According to DFT (r2SCAN), the (10-10) surface of Sc2RuAl3 (space group P63/mmc) (ending in Sc2Al over 2 Al) has a surface energy γ of 1.5 J/m2.
According to DFT (r2SCAN), SnCuSbS4(101) (space group Imma) (outermost layer half a layer of Sb, subsurface Cu) has a surface energy γ of 0.2 J/m2.
According to hybrid DFT (HSE06), the La_Zr–V_O complex in zircon (ZrSiO4) has a complex binding energy ((La_Zr-V_O)^{2+} from La_Zr^{0} + V_O^{2+}, positive if bound) of 0.83 eV, a complex binding energy ((La_Zr-V_O)^{+} from La_Zr^{-} + V_O^{2+}, positive if bound) of 1.18 eV, a complex binding energy ((La_Zr-V_O)^{-} from La_Zr^{-} + V_O^{0}, positive if bound) of 0.55 eV and a complex binding energy ((La_Zr-V_O)^{2-} from La_Zr^{-} + V_O^{-}, positive if bound) of 0.20 eV.
According to hybrid DFT (HSE06), N on Te's site in KLaTe2 (space group R-3m) (remark: further charges may be stable) has a (+/2+) double donor level above the valence band of 0.08 eV, a (+/2+) double donor level below the conduction band of 2.13 eV, a (-/+) transition level above the valence band of 0.37 eV and a (-/+) transition level below the conduction band of 1.83 eV.
At the DD-RSH-CAM level, Vac_O in ScVO8Se2 (space group P21/c) (Wyckoff position 4e at (0.5, 0.57, 0.97)) shows a (+/2+) double donor level above the valence band of 2.31 eV, a (+/2+) double donor level below the conduction band of 3.44 eV, a (0/+) donor level above the valence band of 3.50 eV, a (0/+) donor level below the conduction band of 2.25 eV, a (-/0) acceptor level above the valence band of 3.75 eV and a (-/0) acceptor level below the conduction band of 2.00 eV.
According to r2SCAN+rVV10, W2Se3S (space group P-6m2) has a shortest W–S bond length of 2.43 Å and a shortest W–Se bond length of 2.52 Å.
According to r2SCAN+rVV10, Sn2H3CPO3Cl2(001) (space group P-1) (outermost layer Cl, subsurface Sn, from the bulk band edges) has an IP of 7.3 eV.
At the r2SCAN+U level, LaNiO4(110) (space group P-1) (outermost layer O, subsurface O and LaNi) shows a surface energy γ of 0.6 J/m2.